Simulation summary

## intermetallic LaGa6 in Pm-3m
DFT (PBE) results
atomic volume: 30 A^3/atom